## β-Si3N4(0001) termination carrying 6.0 NH2 + 6.0 NH per nm², F atom (bonded to W; one of 6 alike) of intact adsorbed WF6, coverage 0.67 × 10¹⁴ cm⁻²
PBEsol ΔSCF on r²SCAN+rVV10 geometries results
remark: not checked against measurements; less sure, as electrons probably drifted into a level that the hole pulls down
F 1s binding energy shift relative to F bonded to W in gas-phase WF6: -3.76 eV

## the reaction SiHOC(CH3)(CHC(CH3)(O))* → SiOC(CH3)(CHC(CH3)(O))* + H* on Si-terminated IrSi(011) (axes b < a < c)
rev-vdW-DF2 results
remark: this method missed its lab check
activation energy from the adsorbed reactant: 0.80 eV

## stack of monoclinic HfO2(010) between Mo(110) electrodes, int. 1
r2SCAN results
remark: one small model of the interface; the same calculation in HSE06 failed its lab check on electron barriers
barrier for holes between the metal Fermi level and the oxide valence band edge: 3.47 eV

## indium interstitial in amorphous InGaZnO4, q = +3, mean over supercells
r2SCAN results
remark: a learned potential made the glass
QTAIM charge of In at the transition state of migration: 1.93 e
net spin moment at the transition state of migration: 0 Bohr magnetons
nearest-neighbour distance of In at the migration saddle point: 2.06 Å
distortion energy of the amorphous matrix at the saddle point for migration: 6.89 eV

## an isolated pair of neutral Ne and Mg atoms, lowest electronic state found, relative to the separate atoms
scalar-relativistic LDA results
remark: not checked against measurements
interaction energy at a separation of 2.4 Å: 0.160 eV
interaction energy at a separation of 2.6 Å: 0.073 eV
interaction energy at a separation of 2.8 Å: 0.021 eV
interaction energy at a separation of 3 Å: -0.007 eV
interaction energy at a separation of 3.25 Å: -0.022 eV

## rhodium interstitial in amorphous Ta36Si14N50, relaxed from the largest voids, site-averaged
RPBE on r²SCAN geometries results
remark: not checked against measurements; a learned potential made the glass; the glass settled further at some sites
formation energy in the Rh-rich limit (bulk Rh reference): -0.03 eV

## dissociative electron ionisation of an isolated AsOI2 molecule into AsI2⁺, atomic oxygen and 2 outgoing electrons
ωB97M-V//ωB97X-D3(BJ) results
remark: not checked against measurements
thermodynamic threshold (T = 0 K): 11.48 eV

## uncovered (110) face of tungsten, O atom (in C6H15O3Si; bonded to C and Si, and to W of the surface; one of 2 alike) of reacted Si(OEt)4 (split into C6H15O3Si (on W) and C2H5O (on W)), coverage 0.88 × 10¹⁴ cm⁻²
RPBE ΔSCF on r²SCAN+rVV10 geometries results
remark: not checked against measurements; other products may be lower
core-level O 1s binding-energy shift (relative to O bonded to C and Si in gaseous Si(OEt)4, after adding the adsorbate-free surface's work function): -0.55 eV